Calculated properties

compound, symmetry, method, remark, result
La8CSe4S3, R-3m, r²SCAN+rVV10, -, reflectivity at 450 nm 17 %; reflectivity at 550 nm 12 %; reflectivity at 633 nm 28 %; reflectivity at 650 nm 30 %
NbNi4Ag, F-43m, r2SCAN meta-GGA, -, Bader volume averaged over Nb sites 13.3 Å3; Bader volume averaged over Ni sites 11.4 Å3; Bader volume averaged over Ag sites 15.5 Å3
Ca5Ag6In, Immm, r2SCAN meta-GGA, -, PDOS(EF) of calcium 3d orbitals per eV per atom of Ca 0.58; PDOS(EF) of silver 4d orbitals per eV per atom of Ag 0.027; PDOS(EF) of indium 5s orbitals per eV per atom of In 0.072; PDOS(EF) of indium 5p orbitals per eV per atom of In 0.66
Ag9Au2Zn, P4/mmm, r2SCAN meta-GGA, -, L* (CIELAB colour) 95; CIE 1976 a* coordinate 1; b* coordinate in CIELAB colour space 8; C* (CIELAB color) 8
ScSnF5, C2/c, HSE06 hybrid DFT, -, computed smallest direct gap 4.83 eV; computed Eg (with SOC) 4.78 eV; computed lowest direct bandgap including spin-orbit interaction 4.80 eV
Ag3Zn2Ga2, C2/m, r2SCAN meta-GGA, -, K0 89 GPa
KNaCeSe3, P21/m, r²SCAN+rVV10, -, effective mass of holes in the b direction 1.2 mₑ; hole effective mass mh* at 2° to the [101] axis 15 mₑ
NbZnAl2, P4/mmm, r2SCAN meta-GGA, "metallic, and in good metals electrons carry most of the heat", "ratio of bulk to shear moduli (K/G) 1.54; longitudinal speed of sound 6.62 km s⁻¹; transverse acoustic velocity 3.90 km s⁻¹; average speed of sound 4.33 km s⁻¹; ΘD 519 K; κph,min 1.3 W/m-K"
VNiCuZn, P4mm, r2SCAN meta-GGA, -, d ln M/d ln V 3.84; bulk modulus under hydrostatic loading 157 GPa
CsYMgS3, Cmcm, r2SCAN meta-GGA, -, non-SOC r2SCAN band gap 3.28 eV
RbAlTi3O8, Cm, r2SCAN meta-GGA, -, mh* (17° from c*) 1.4 mₑ; effective mass of holes in the b direction 2.6 mₑ; hole effective mass at 17 degrees from the crystallographic a direction 2.9 mₑ
Sr2Mn3(HPO4)2(PO4)2, P21/c, r²SCAN+U shifted to the HSE06 gap, -, absorption threshold for vertical transitions at α = 1 μm⁻¹ 6.29 eV; computed absorption onset relative to the band gap 1.05 eV; absorption threshold for vertical transitions at α = 10 μm⁻¹ 7.77 eV; direct optical absorption coefficient α at λ = 589 nm 0.00 per μm; photovoltaic efficiency limit of a 0.5 μm film from direct optical transitions 0.0 %